First-principles data

Al1 Ir1 U1 (10-10) [P-62m, No. 189], 11.8 Å film / r2SCAN / work function: 3.05 eV
Ir1 Mo1 (110) [P4/mmm, No. 123], 3.9 Å film / SCAN+rVV10 / work function: 4.70 eV
manganese ditelluride [P-3m1, No. 164], two-dimensional (2D) nanosheet, 2 layers / HSEsol (remark: doubtful: this k-mesh is coarse for a metal) / work function: 5.14 eV
Cu5 Pt1 Zn6 (001) [Immm, No. 71], 11.5 Å film / r2SCAN / work function: 4.69 eV
Y1 Zn2 Zr1, (110) thin film, about 7 Å thick (on the ordered crystal's own axes), with La for the outermost Y / vdW-DF3-opt1 / work function: 3.30 eV
Co1 Ir1 Mo2 (110) [P4/mmm, No. 123], 3.8 Å film / HSE06 / work function: 4.48 eV
Pd1 Rh2 Sn1 (100) [I4/mmm, No. 139], 6.1 Å film / PBEsol / work function: 4.84 eV
Ga5 Mo1 Sc2 (100) [I4mm, No. 107], 15.3 Å film / PBEsol / work function: 4.41 eV
Ba1 Ir1 (11-20) [R-3m, No. 166], 8.7 Å film / r2SCAN (remark: doubtful) / work function: 2.28 eV
NiAs-type ScTe [P63/mmc], (11-20) surface, 14.1 Å film / r2SCAN+SOC / work function: 3.36 eV
Sb3 Se8 V1 [R-3m, No. 166], two-dimensional (2D) nanosheet, 1 layer / HSE06+D3(BJ) (remark: doubtful) / work function: 5.56 eV
Cu1 Pt1 Zn3 (001) [C2/c, No. 15], 4.3 Å film / HISS / work function: 4.58 eV
Al1 Ba1 Ge1 Zn2 (100) [I4mm, No. 107], 8.9 Å film / PBEsol / work function: 3.47 eV
C2 Mo1 V1 (10-10) [P-3m1, No. 164], 7.4 Å film / r2SCAN+D3(BJ)-ATM / work function: 4.59 eV
Hf2Ta3, (001) film, about 9 Å thick ({433} on the underlying cubic axes), with Ti for the outermost Hf / r2SCAN / work function: 3.61 eV
Bi2 Ga1 In6 (001) [C2/m, No. 12], 7.9 Å film / HSE06 / work function: 3.70 eV
Sc5ZrRh6 [Cmmm], (010) surface, 13.5 Å film / r2SCAN+rVV10 / work function: 4.04 eV
Ti3V2N4 [C2/m], (001) surface, 18.6 Å film / r2SCAN+D3(BJ)-ATM / work function: 3.85 eV
Cu2 Ru1 Y4 Zn1 (11-20) [R-3m, No. 166], 9.7 Å film / HSE06 / work function: 3.19 eV
Sb2 Se1 Te2, neutral Sb vacancy (V_Sb) (next to 2 Se and 4 Te) in a sheet, 20-atom cell / PBEsol (remark: doubtful) / work function: 4.85 eV
Au3 Pt1 (11-20) [P-6m2, No. 187], 4.2 Å film / HISS / work function: 4.88 eV
As2 Hf1 Ni1 (001) [Pnma, No. 62], 6.5 Å film / TASK / work function: 4.72 eV
N4 Y1 Zr4 (001) [I4/m, No. 87], 4.5 Å film / HSE06 / work function: 2.25 eV
SrPdAl3 [I4mm], (100) surface, 8.7 Å film / optB86b-vdW / work function: 3.87 eV